DFT results

Within RPBE, the HfGaGe(131) surface (#63) (slab: large) is found to have a RPBE-calculated oxygen adsorption energy ΔE_O* of -1.346 eV.
the Y2AgHg(110) surface (#225) was studied in RPBE, where its RPBE-calculated oxygen adsorption energy ΔE_O* equals -2.648 eV.
the Ba3Pd2Bi3(010) surface (#63) was studied in RPBE (remark: relaxed again to a volume 8% larger than its try's), where its RPBE-calculated oxygen adsorption energy ΔE_O* equals -0.20 eV, its CO adsorption energy (RPBE) equals -0.54 eV and its relative adsorption energy Ead(O) − Ead(CO) at the RPBE level equals 0.34 eV.
the Sc3Cu4Si4(121) surface (#71) was studied in RPBE, where its RPBE-calculated oxygen adsorption energy ΔE_O* equals -1.72 eV.
Within RPBE, the Zr2InN(10-10) surface (#194) is found to have a RPBE-calculated oxygen adsorption energy ΔE_O* of -1.813 eV.
the YCu6O8(111) surface (#225) (slab: large) was studied in RPBE, where its RPBE-calculated oxygen adsorption energy ΔE_O* equals 3.01 eV, its OH adsorption energy (RPBE) equals 0.95 eV and its relative adsorption energy Ead(O) − Ead(OH) at the RPBE level equals 2.06 eV.
Within RPBE, the FeNi8(301) surface (#139) is found to have a RPBE-calculated oxygen adsorption energy ΔE_O* of 0.148 eV.
Within RPBE, the MoGa2(010) surface (#63) is found to have a RPBE-calculated oxygen adsorption energy ΔE_O* of 0.56 eV.
The (0001) surface of Ti3VC2Sb2 (P3m1) was studied in RPBE, where its RPBE-calculated oxygen adsorption energy ΔE_O* equals -1.574 eV.
Within RPBE, the Fe7Co2(11-20) surface (#164) is found to have a RPBE-calculated oxygen adsorption energy ΔE_O* of -0.636 eV.